Calculated properties

crystal; case; theory; remark; E_form, charge state +1 [eV]
substitutional fluorine impurity (F_O) in an amorphous oxide of Ga and Zn in the atomic ratio 2:1; on a threefold O site with Ga (1.81, 1.88 Å) and Zn (1.99 Å) neighbors in the defect-free host, Fermi energy at the conduction band edge, with respect to ½F2 and ½O2; HSE06; "a learned potential made the glass; not checked against measurements; one site in one model; includes a lasting rearrangement of the glass"; 0.01